Computed values

compound	symmetry	case	method	remark	result
platinum bismuth telluride (Pt₃Bi₄Te₂)	P2₁	-	PBEsol	-	shear modulus 36 GPa; Young's modulus 96 GPa
Ti-Nb-Mo compound Ti₃Nb₂Mo	P2₁/m	(013) surface	r2SCAN	-	surface energy 2.22 J/m2
scandium tantalum nitride (ScTaN₂)	P6₃/mmc	interstitial Zn atom	r2SCAN	-	change of the cell's net moment with one Zn atom added 0.00 μB
vanadium chromium silicide (V₂Cr₃Si₃)	Ibam	(211) surface	r2SCAN	-	surface energy 2.18 J/m2
zinc titanium nitride (ZnTi₆N₄)	R3̄m	-	r2SCAN	-	calculated band gap 0.00 eV
Ti₄GaC₃ MAX phase	-	(0001) surface	r2SCAN	-	surface energy 2.26 J/m2
scandium hafnium nitride (Sc₄HfN₅)	Immm	(103) surface	LDA	-	surface energy 2.11 J/m2
praseodymium cadmium phosphide (PrCd₃P₃)	P6₃/mmc	-	HSE06	4f levels left out	calculated band gap 0.98 eV